[r2SCAN meta-GGA] Zn3Te2Se (space group Cc): crystallographic density Dx = 5.54 g/cc, decomposition energy (negative if stable) = 13 meV per atom, cohesive energy = 2.56 eV/atom
[r2SCAN meta-GGA] Na4Se4Sn (space group P-421c): crystallographic density Dx = 3.61 g/cc, decomposition energy (negative if stable) = -30 meV per atom, cohesive energy = 3.06 eV/atom [measured: Na4Se4Sn (tetragonal): density = 3.607 g/cm³ (single crystal, calculated from X-ray cell)]
[r2SCAN meta-GGA] Co2SiV (space group I4/mmm), spin-unpolarized: mean atomic volume = 11 Å^3/atom
[r2SCAN meta-GGA] AgO8ScW2 (space group P2/c): mean atomic volume = 12 Å^3/atom